{"formula": "WAl5", "sg": "P6_322, no. 182", "case": "at stoichiometry", "xc": "PBEsol + transition-state theory with r²SCAN vibrations", "remark": "the same calculation in r2SCAN missed its lab check on diffusion in compounds; a lower path may exist", "local Arrhenius slope −kB ∂ln D/∂(1/T) at 300 °C for net-transport, non-tracer D of W within the basal plane [eV]": 4.61, "log10 D of W (D in cm²/s, net transport, not tracer) at 100 °C, perpendicular to the c axis": -61.9, "log10 D of W (D in cm²/s, net transport, not tracer) at 300 °C, perpendicular to the c axis": -40.1, "log10 D of W (D in cm²/s, net transport, not tracer) at 400 °C, perpendicular to the c axis": -34.1}
{"formula": "W5Si3", "sg": "I4/mcm, no. 140", "case": "at stoichiometry", "xc": "RPBE + transition-state theory with r²SCAN vibrations", "remark": "the same calculation in r2SCAN missed its lab check on diffusion in compounds; leaves out a mechanism that could be faster; a lower path may exist", "local Arrhenius slope −kB ∂ln D/∂(1/T) at 300 °C for net-transport, non-tracer D of W within the basal plane [eV]": 4.59, "log10 D of W (D in cm²/s, net transport, not tracer) at 100 °C, perpendicular to the c axis": -62.1, "log10 D of W (D in cm²/s, net transport, not tracer) at 300 °C, perpendicular to the c axis": -40.5, "log10 D of W (D in cm²/s, net transport, not tracer) at 400 °C, perpendicular to the c axis": -34.5}